According to DFT (r2SCAN), Ba2CaSiO [C2/m] (remark: doubtful: two programs disagree under PBEsol) has a Ba–neighbour distance averaged over the 2 closest atoms of 2.710 Å.